TiTaNi$_2$Al$_2$Si$_2$ [Pmm2, No. 25] by DFT (PBEsol) → ΔE$_f$ -0.38 eV atom⁻¹
HfTiCoIn [P4mm] by DFT (PBEsol) → ΔE$_f$ -0.26 eV atom⁻¹
ScSe [P-6m2] by HSE06 hybrid DFT (remark: doubtful: it includes the strain energy of another functional's geometry) → ΔE$_f$ -1.68 eV atom⁻¹
Ti$_6$MoCo$_5$ [Cmmm, No. 65] by DFT (PBEsol) → ΔE$_f$ -0.39 eV atom⁻¹
Ru$_4$Co$_3$NiAl$_8$ [I4/mmm, No. 139] by AM05 (remark: doubtful: it includes the strain energy of another functional's geometry) → ΔE$_f$ -0.67 eV atom⁻¹
MgRuGa [Amm2, No. 38] by DFT (PBEsol) → ΔE$_f$ -0.22 eV atom⁻¹
Rh$_3$Pd [I4/mmm, No. 139] by MACE-MPA-0 (machine-learned potential) → ΔE$_f$ 0.07 eV atom⁻¹
HfV$_3$Co$_4$Si$_4$ [Pm, No. 6] by SevenNet-0 (machine-learned potential) → ΔE$_f$ -0.68 eV atom⁻¹
Mg$_4$ZnSSe$_4$ [P1, No. 1] by r²SCAN+rVV10 → ΔE$_f$ -1.36 eV atom⁻¹
K$_4$Cd$_2$PbSn [Amm2, No. 38] by PBEsol+D3 (remark: doubtful: it includes the strain energy of another functional's geometry) → ΔE$_f$ -0.18 eV atom⁻¹
NbSiSe [P4/nmm, No. 129] by rVV10 → ΔE$_f$ -0.59 eV atom⁻¹
BaMg$_2$Ti$_2$O$_7$ [Cmm2, No. 35] by HSE06 hybrid DFT → ΔE$_f$ -3.05 eV atom⁻¹
SbAsTe3 [Pnma] by rVV10 → ΔE$_f$ -0.04 eV atom⁻¹
RhMnSe$_4$ [P2/m, No. 10] by PET-OMat-S (machine-learned potential) (remark: doubtful: it includes the strain energy of another functional's geometry) → ΔE$_f$ -0.41 eV atom⁻¹
WMoGe$_2$Si$_2$ [P4/mmm, No. 123] by PET-OMAD-S (machine-learned potential) → ΔE$_f$ -0.32 eV atom⁻¹
Zr3CP [Cmcm] by OFR2 (remark: doubtful: it includes the strain energy of another functional's geometry) → ΔE$_f$ -1.17 eV atom⁻¹
AgCo$_4$MnSe$_8$ [F$\bar{4}$3m, No. 216] by DFT (PBEsol) → ΔE$_f$ -0.32 eV atom⁻¹
Zr$_6$AlN [R$\bar{3}$, No. 148] by PET-OMAD-S (machine-learned potential) → ΔE$_f$ -0.60 eV atom⁻¹
Ti$_2$TaWCo$_8$Ni$_4$ [Fmm2, No. 42] by PET-OMat-S (machine-learned potential) → ΔE$_f$ -0.25 eV atom⁻¹
DyTi$_2$Ga$_4$ [I4/mmm, No. 139] by DFT (PBEsol) → ΔE$_f$ -0.57 eV atom⁻¹
Cs$_2$CeBr$_6$ [P$\bar{3}$m1, No. 164] by HSE06 hybrid DFT → ΔE$_f$ -2.00 eV atom⁻¹
CuAlGe [F$\bar{4}$3m, No. 216] by DFT (PBEsol) → ΔE$_f$ -0.11 eV atom⁻¹
BaPbCa$_2$SbBiS [I4mm, No. 107] by DFT (PBEsol) → ΔE$_f$ -1.02 eV atom⁻¹
Ba$_5$Mg$_4$In$_4$ [C2/m, No. 12] by OFR2 (remark: doubtful: it includes the strain energy of another functional's geometry) → ΔE$_f$ -0.34 eV atom⁻¹
tetragonal LiLuF$_4$ by HSE06 hybrid DFT → ΔE$_f$ -3.89 eV atom⁻¹
InGa$_4$AsSb$_4$ [R3m, No. 160] by r2SCAN meta-GGA → ΔE$_f$ -0.23 eV atom⁻¹
BSe [Fmm2, No. 42], two-dimensional crystal, number of layers: 1 by DFT-LDA (remark: doubtful: it includes the strain energy of another functional's geometry) → ΔE$_f$ -0.12 eV atom⁻¹
In$_4$AlAsSb$_4$ [Imm2, No. 44] by SevenNet-0+D3(BJ) (machine-learned potential) → ΔE$_f$ -0.07 eV atom⁻¹
Zr$_2$VMnGe$_2$ [P$\bar{4}$m2, No. 115] by DFT-LDA (remark: doubtful: it includes the strain energy of another functional's geometry) → ΔE$_f$ -0.65 eV atom⁻¹
Li$_2$Ba$_2$PSb [P$\bar{6}$m2, No. 187] by HSE06 hybrid DFT → ΔE$_f$ -1.05 eV atom⁻¹
ZrTiSe$_2$Te$_2$ [Pm, No. 6] by DFT-LDA (remark: doubtful: it includes the strain energy of another functional's geometry) → ΔE$_f$ -1.03 eV atom⁻¹
V$_5$Sn [Cmmm, No. 65] by r2SCAN meta-GGA → ΔE$_f$ -0.06 eV atom⁻¹